First-principles data

Q: What does r2SCAN give for CaRuAl11 (space group C2/m) (remark: metallic, and in good metals electrons carry most of the heat)?
A: The K/μ is 1.89, the longitudinal speed of sound is 6.96 km s⁻¹, the transverse speed of sound is 3.88 km s⁻¹, the vm is 4.32 km s⁻¹, the ΘD is 502 K and the minimum phonon thermal conductivity is 1.2 W m⁻¹ K⁻¹.

Q: What does r2SCAN give for As4BaPd8 (space group I4/m) (remark: metallic, and in good metals electrons carry most of the heat)?
A: The K/μ is 4.29, the longitudinal speed of sound is 4.10 km s⁻¹, the transverse speed of sound is 1.73 km s⁻¹, the vm is 1.96 km s⁻¹, the ΘD is 219 K and the minimum phonon thermal conductivity is 0.60 W m⁻¹ K⁻¹.

Q: What does r2SCAN+rVV10 give for K3Se3TaTe (space group R3m)?
A: The K/μ is 2.26, the longitudinal speed of sound is 2.66 km s⁻¹, the transverse speed of sound is 1.40 km s⁻¹, the vm is 1.57 km s⁻¹, the ΘD is 145 K and the minimum phonon thermal conductivity is 0.29 W m⁻¹ K⁻¹.

Q: What does r2SCAN give for ordered Mg0.5Cd0.5O (space group R-3m)?
A: The K/μ is 2.00, the longitudinal speed of sound is 6.41 km s⁻¹, the transverse speed of sound is 3.51 km s⁻¹, the vm is 3.91 km s⁻¹, the ΘD is 521 K and the minimum phonon thermal conductivity is 1.5 W m⁻¹ K⁻¹.

Task: estimate the r2SCAN result for Ba3Ga2Sn2 (space group Immm) (remark: metallic, and in good metals electrons carry most of the heat).
Answer: K/μ 1.50, longitudinal speed of sound 3.46 km s⁻¹, transverse speed of sound 2.05 km s⁻¹, vm 2.27 km s⁻¹, ΘD 207 K and minimum phonon thermal conductivity 0.39 W m⁻¹ K⁻¹

Q: What does r2SCAN+rVV10 give for C18H32N8O2 (space group P-1)?
A: The K/μ is 2.32, the longitudinal speed of sound is 4.16 km s⁻¹, the transverse speed of sound is 2.18 km s⁻¹, the vm is 2.44 km s⁻¹, the ΘD is 358 K and the minimum phonon thermal conductivity is 1.2 W m⁻¹ K⁻¹.

Task: estimate the r2SCAN result for HfInMnS3 (space group Cmcm) (remark: metallic, and in good metals electrons carry most of the heat).
Answer: K/μ 1.70, longitudinal speed of sound 3.63 km s⁻¹, transverse speed of sound 2.08 km s⁻¹, vm 2.31 km s⁻¹, ΘD 250 K and minimum phonon thermal conductivity 0.57 W m⁻¹ K⁻¹

Q: What does r2SCAN give for Al2N3Y (space group Cmc2_1)?
A: The K/μ is 2.14, the longitudinal speed of sound is 8.33 km s⁻¹, the transverse speed of sound is 4.47 km s⁻¹, the vm is 4.99 km s⁻¹, the ΘD is 641 K and the minimum phonon thermal conductivity is 1.8 W m⁻¹ K⁻¹.